DFT results

At the DFT (r2SCAN) level, Sn2Ga3IrY3 (P-62m) shows a field gradient Vzz (Sn) of -19.3 ×10²¹ V/m² and a field gradient's asymmetry (Sn) of 0.00.

According to r2SCAN+rVV10, C8H20N2O2Sn (Aea2) has a field gradient Vzz (O) of 15.8 ×10²¹ V/m², a field gradient's asymmetry (O) of 0.47, a quadrupole coupling size (O) of 9.81 MHz and a highest NQR line (O) of 2.83 MHz.

At the DFT (r2SCAN) level, CuPdRh2Sc4 (R-3m) shows a field gradient Vzz (Rh) of -0.68 ×10²¹ V/m², a field gradient's asymmetry (Rh) of 0.00, a field gradient Vzz (Pd) of -0.77 ×10²¹ V/m², a field gradient's asymmetry (Pd) of 0.00, a quadrupole coupling size (Pd) of 12.2 MHz and a highest NQR line (Pd) of 3.67 MHz.

At the r2SCAN+U+rVV10 level, C4H16Mn2N2O14P2 (P2_1/c) shows a field gradient Vzz (N) of 2.87 ×10²¹ V/m², a field gradient's asymmetry (N) of 0.43, a quadrupole coupling size (N) of 1.42 MHz, a highest NQR line (N) of 1.21 MHz, a field gradient Vzz (Mn) of 1.50 ×10²¹ V/m² and a field gradient's asymmetry (Mn) of 0.52.